Crystal  Symmetry  System  Functional  Remark  Result
orthorhombic BaO3Ti  Amm2  point defect La_Ba  HSE06  further charges may be stable; By its imaginary polar vibration the perfect crystal would distort at 0 K, and these numbers are for the undistorted form  PL FWHM (300 K, hole capture, initial charge 0) 0.67 eV
monoclinic As2BaO8Zn2  P21/c  point defect F_O, 4e site (0.44, 0.64, 0.62)  r2SCAN with HSE06 band edges  -  PL FWHM (300 K, hole capture, initial charge -1) 0.68 eV